## cubic TiRu (Pm-3m, no. 221), oxygen trapped by the titanium vacancy
RPBE on rescaled r²SCAN geometries results
remark: not checked against measurements
log10 of the vacancies per host atom needed to trap half of the O (100 °C): -16.9
log10 of the vacancies per host atom needed to trap half of the O (400 °C): -9.8
log10 of the vacancies per host atom needed to trap half of the O (800 °C): -6.5